Pd10AlGaAs2 [I4/mmm]
functional: SevenNet-l3i5 (machine-learned potential)
G$_{Hill}$: 48.21 GPa
VRH Young's modulus: 131.0 GPa
C11: 216.7 GPa
C12: 104.3 GPa
C13: 138.5 GPa
C33: 200.6 GPa